Computed values

When LaRu4Sb12 (Im-3) (DFT-r2SCAN optimised crystal structure) is calculated with PBEsol + Boltzmann transport with a constant relaxation time (remark: the same calculation in r2SCAN missed its lab check on Hall coefficients for a constant mean free path), the ordinary weak-field Hall coefficient at 295 K (negative if electron-like) is 23.4 ×10⁻¹⁰ m³/C.
We ran HSE06 (partly with r2SCAN force constants) + T-matrix and Boltzmann transport on F at the C position (F_{C}) in 4H-SiC (P6_3mc) (4H polytype, hexagonal (h) C site, neutral, 1 unpaired electron, F relaxed off the site, averaged over directions) (remark: the same calculation in r2SCAN missed its lab check; leaves out scattering by the defect's spin or reorientation; may not be converged in the phonon mesh; from a small supercell, whose images affect the defect strongly; rough, as a distortion around the defect is nearly unstable) and found that its lattice thermal conductivity at 300 K (1e17 defects/cm³) is 467 W/(m K), its lattice thermal conductivity at 300 K (1e18 defects/cm³) is 437 W/(m K), its lattice thermal conductivity at 300 K (1e19 defects/cm³) is 321 W/(m K) and its lattice thermal conductivity at 300 K (1e20 defects/cm³) is 157 W/(m K).
We ran r2SCAN-D4//ωB97X-D3(BJ) on the gas-phase dissociative electron attachment e⁻ + SiMe2(iBu) → SiMe2 + iBu⁻ (remark: not checked against measurements) and found that its thermochemical threshold energy at 0 K is 2.75 eV.
When the ligand transfer F* + Hacac → acac* + HF, which hands acac to a top Hf atom (originally bonded to 5 F and 1 O) on amorphous HfO2 surface with an F coverage of 6.7 nm⁻² (1.19 nm^2 surface supercell) is calculated with r2SCAN+rVV10 (remark: this method missed its lab check on barriers; a higher saddle may lie on the way; one patch of a glass that a learned potential made; the barrier may be largely the molecule's release from another site; the saddle may be that of another motion; the surface is metastable, as it has a lower form), the activation barrier (from the adsorbed state) is 1.28 eV, the transition-state energy (relative to the separated reactants) is -0.36 eV and the reverse barrier (from an intermediate) is 0.50 eV.
We ran transition-state theory on rev-vdW-DF2//r2SCAN+rVV10 on the reaction Ge2H6(g) → GeH3* + GeH3* (dissociative adsorption; GeH3 goes to the Ge atom and GeH3 to the Si atom) at two neighbouring rebonded atoms at a step's foot (bare Si and bare Ge) on H-covered Si(001)-(2×1) with rebonded SB step edges, apart from the reacting sites (periodic surface cell, 4.73 nm²) (remark: r2SCAN+rVV10 missed its lab check on barriers) and found that its log10 of the rate constant of crossing the barrier in s⁻¹ (from the adsorbed state, 800 °C) is 9.9 and its log10 of the rate constant of crossing the barrier in s⁻¹ (from the adsorbed state, 1000 °C) is 10.3.
When SiHCl3* on Mo(111) is calculated with r2SCAN+rVV10//rev-vdW-DF2 (remark: the same calculation in rev-vdW-DF2 missed its lab check; some starts fell apart, so it may be short-lived), the adsorption energy (negative if bound) is -0.84 eV and the formation energy (against HCl(g), SiH4(g) and H2(g)) is -3.37 eV.
We ran ωB97M-V/SMD//B3LYP-D4 on the aqueous cleavage of the Si-H bond of Si(SiH3)3-H (a cluster model of silicon) by HF with H3O⁺ (with 3 extra waters treated explicitly, 1 mol L⁻¹ preassembled etchant, direct pathway involving no adduct) (remark: this method missed its lab check) and found that its electronic energy of the reactant complex relative to the separated reactants is -20.0 kJ/mol, its electronic energy of the transition state relative to the separated reactants (Si-F forms, Si-H breaks and 3 H transfers) is 58.1 kJ/mol and its electronic energy of the product complex relative to the separated reactants is -56.4 kJ/mol.
When the reaction HF(g) → HF(surface, split or whole) on Si(100)-(2×1) passivated with one H per dimer atom (two per dimer) at an adsorbed HF coverage of 0.8 per nm² (1.18 nm^2 surface supercell) is calculated with rev-vdW-DF2//r2SCAN+rVV10 (remark: r2SCAN+rVV10 missed its lab check on metals; a rebuilt layer, which a real surface needn't reach), the mean reaction energy (from zero up to this coverage) is -1.15 eV.
We ran binary-encounter-Bethe (BEB) theory on Hartree-Fock orbitals with an ωB97M-V threshold on gaseous GeMe2(tBu) (name: (tert-butyl)dimethylgermanium) (remark: not checked against measurements) and found that its total electron-impact ionization cross section at 8 eV is 0.210 Å², its total electron-impact ionization cross section at 10 eV is 0.639 Å², its total electron-impact ionization cross section at 12 eV is 1.34 Å², its total electron-impact ionization cross section at 15 eV is 2.97 Å², its total electron-impact ionization cross section at 20 eV is 7.57 Å² and its total electron-impact ionization cross section at 30 eV is 14.2 Å².
When a single Cu adatom at a B step (with a triangular microfacet) of Ir(111) is calculated with transition-state theory on PBEsol with r2SCAN+rVV10's prefactor (remark: the same calculation in r2SCAN+rVV10 missed its lab check on barriers), the rate per path of hopping along the step's foot (25 °C) is 880 s⁻¹, the rate per path of hopping along the step's foot (100 °C) is 69000 s⁻¹, the rate per path of hopping along the step's foot (250 °C) is 1e+07 s⁻¹ and the rate per path of hopping along the step's foot (400 °C) is 1.6e+08 s⁻¹.
When an In atom (bonded to 5 O; 2.78 Å from the defect) at interstitial H (charge -1; as a hydroxyl; nearest metals In at 2.6 Å, Ga at 2.7 Å, In at 2.8 Å, In at 2.9 Å and In at 2.9 Å) in amorphous In-Ga-Zn oxide (In:Ga:Zn = 2:2:1) is calculated with DFT-r2SCAN (remark: such values missed their lab check, which had only other elements; a learned potential made the glass; the structure isn't a minimum in HSE06; metals trap two of the electrons, and in HSE06 such forms are almost never as stable as charge +1; includes a lasting rearrangement of the glass), the quadrupole coupling C_Q of ¹¹⁵In is 269 MHz and the field-gradient asymmetry η is 0.66.
When wurtzite GaN with Zn on 8.33% of the cation sites and Si on 8.33% of the cation sites (stress-free, one quasi-random Ga40Zn4Si4N48 cell, single domain) is calculated with DFT-r2SCAN (remark: not checked against measurements), the piezoelectric constant e33 is 0.67 C/m², the piezoelectric constant e31 is -0.41 C/m², the piezoelectric constant e15 is -0.27 C/m² and the piezoelectric constant e31,f of a clamped film is -0.58 C/m².